{"compound": "TiCo₂Al₂", "space_group": "I4mm", "method": "MACE-MPA-0 (machine-learned potential)", "elastic stiffness c44 [GPa]": 82.88}
{"compound": "Co₂Cu₃", "space_group": "R-3m", "method": "EAM (force field)", "elastic stiffness c44 [GPa]": 48.31, "Poisson's ratio from the Hill-averaged bulk and shear moduli": 0.312}
{"compound": "ferroelectric LiTaO₃", "method": "MACE-MPA-0+D3(BJ) (machine-learned potential)", "elastic stiffness c44 [GPa]": 96.33, "Poisson's ratio from the Hill-averaged bulk and shear moduli": 0.216, "isotropic aggregate V_P [km/s]": 5.782, "transverse sound velocity v_t of the polycrystalline aggregate [km/s]": 3.478, "θ_D from the mean sound velocity [K]": 521.8, "observed": "C44 96.8 GPa (single crystal, 298 K, constant field), Poisson's ratio 0.207 (trigonal, 298 K, Hill average of measured adiabatic single-crystal elastic constants), longitudinal speed of sound 6.2 km/s (single crystal), transverse speed of sound 3.514 km/s (trigonal, 298 K, Hill average of single-crystal elastic constants), Debye temperature 504 K (single crystal, from elastic constants, tantalum-rich crystal, from measured elastic constants)"}
{"compound": "TiNiCuZn", "space_group": "P4mm", "method": "PET-OMat-S (machine-learned potential)", "elastic stiffness c44 [GPa]": 66.38, "Poisson's ratio from the Hill-averaged bulk and shear moduli": 0.364}
{"compound": "Al₂S₃", "space_group": "R-3c", "method": "r2SCAN+rVV10", "elastic stiffness c44 [GPa]": 54.40, "Poisson's ratio from the Hill-averaged bulk and shear moduli": 0.265, "isotropic aggregate V_P [km/s]": 8.057, "transverse sound velocity v_t of the polycrystalline aggregate [km/s]": 4.559, "θ_D from the mean sound velocity [K]": 585.6}
{"compound": "MnFeNi₂", "space_group": "I-4m2", "method": "SevenNet-l3i5 (machine-learned potential)", "elastic stiffness c44 [GPa]": 111.0, "Poisson's ratio from the Hill-averaged bulk and shear moduli": 0.347}
{"compound": "CdInGaSe4", "space_group": "I-4", "method": "PET-OMAD-S (machine-learned potential)", "elastic stiffness c44 [GPa]": 24.27, "max. Γ phonon freq. (computed cell) [cm^-1]": 244.3, "mixing enthalpy with respect to I-4 CdIn₂Se₄ and I-4 CdGa₂Se₄ [meV atom⁻¹]": -2.424}
{"compound": "ordered InP₀.₂As₀.₈", "space_group": "R3m", "method": "MACE-MPA-0 (machine-learned potential)", "elastic stiffness c44 [GPa]": 18.92, "Poisson's ratio from the Hill-averaged bulk and shear moduli": 0.326, "empirical Vickers hardness estimate [GPa]": 3.311}
{"compound": "Ru₃Ga", "space_group": "P6₃/mmc", "method": "MACE-MPA-0 (machine-learned potential)", "elastic stiffness c44 [GPa]": 66.94}
{"compound": "MnFeSe₂", "space_group": "P-3m1", "method": "PET-OMat-S (machine-learned potential)", "elastic stiffness c44 [GPa]": 41.32, "Poisson's ratio from the Hill-averaged bulk and shear moduli": 0.316, "isotropic aggregate V_P [km/s]": 4.902, "transverse sound velocity v_t of the polycrystalline aggregate [km/s]": 2.544, "θ_D from the mean sound velocity [K]": 335.1}
{"compound": "MgZn₅O₆", "space_group": "P31m", "method": "rigid-ion Morse (force field)", "elastic stiffness c44 [GPa]": 42.44, "Poisson's ratio from the Hill-averaged bulk and shear moduli": 0.381, "isotropic aggregate V_P [km/s]": 6.070, "transverse sound velocity v_t of the polycrystalline aggregate [km/s]": 2.664, "θ_D from the mean sound velocity [K]": 394.4}
{"compound": "Cd₅S₃SeTe", "space_group": "R3m", "method": "Stillinger-Weber (force field)", "elastic stiffness c44 [GPa]": 30.35}
{"compound": "CdHgZnTe₃", "space_group": "P3m1", "method": "Stillinger-Weber (force field)", "elastic stiffness c44 [GPa]": 14.57, "Poisson's ratio from the Hill-averaged bulk and shear moduli": 0.329, "isotropic aggregate V_P [km/s]": 3.262, "transverse sound velocity v_t of the polycrystalline aggregate [km/s]": 1.646, "θ_D from the mean sound velocity [K]": 173.3}
{"compound": "Al₃PAs₂", "space_group": "I-4m2", "method": "SevenNet-0 (machine-learned potential)", "elastic stiffness c44 [GPa]": 43.76, "Poisson's ratio from the Hill-averaged bulk and shear moduli": 0.300, "empirical Vickers hardness estimate [GPa]": 5.339, "isotropic aggregate V_P [km/s]": 6.209, "transverse sound velocity v_t of the polycrystalline aggregate [km/s]": 3.317, "θ_D from the mean sound velocity [K]": 390.5}
{"compound": "Cs2SnGeBr6", "space_group": "P4/mmm", "method": "PET-OMat-S (machine-learned potential)", "elastic stiffness c44 [GPa]": 6.46}
{"compound": "Sc4InN5", "space_group": "R-3m", "method": "MACE-MPA-0 (machine-learned potential)", "elastic stiffness c44 [GPa]": 110.0, "Poisson's ratio from the Hill-averaged bulk and shear moduli": 0.218}
{"compound": "Sc₄Al₃N₇", "space_group": "R-3m", "method": "PET-OMat-S (machine-learned potential)", "elastic stiffness c44 [GPa]": 136.5, "Poisson's ratio from the Hill-averaged bulk and shear moduli": 0.226}
{"compound": "FeCu", "space_group": "P4/mmm", "method": "EAM (force field)", "elastic stiffness c44 [GPa]": 68.37, "Poisson's ratio from the Hill-averaged bulk and shear moduli": 0.373, "isotropic aggregate V_P [km/s]": 4.502, "transverse sound velocity v_t of the polycrystalline aggregate [km/s]": 2.027, "θ_D from the mean sound velocity [K]": 297.3}
{"compound": "GeSSe", "space_group": "P3m1", "method": "PBE+D3(BJ)", "elastic stiffness c44 [GPa]": 11.67, "Poisson's ratio from the Hill-averaged bulk and shear moduli": 0.253}
{"compound": "Pt₄Al₂P₃I₃", "space_group": "P3m1", "method": "PET-OMAD-S (machine-learned potential)", "elastic stiffness c44 [GPa]": 24.39, "max. Γ phonon freq. (computed cell) [cm^-1]": 415.1}
{"compound": "Fe2PtPd", "space_group": "P4/mmm", "method": "PET-OMat-S (machine-learned potential)", "elastic stiffness c44 [GPa]": 103.5}
{"compound": "SrCaW₂O₈", "space_group": "I-4", "method": "SevenNet-l3i5 (machine-learned potential)", "elastic stiffness c44 [GPa]": 22.90, "Poisson's ratio from the Hill-averaged bulk and shear moduli": 0.323, "isotropic aggregate V_P [km/s]": 4.096, "transverse sound velocity v_t of the polycrystalline aggregate [km/s]": 2.092, "θ_D from the mean sound velocity [K]": 286.3}
{"compound": "BiSbSe₃", "space_group": "R3m", "method": "rev-vdW-DF2", "elastic stiffness c44 [GPa]": 26.11, "Poisson's ratio from the Hill-averaged bulk and shear moduli": 0.243}
{"compound": "phenacite-type Ge₃N₄", "method": "SevenNet-l3i5 (machine-learned potential)", "elastic stiffness c44 [GPa]": 62.02}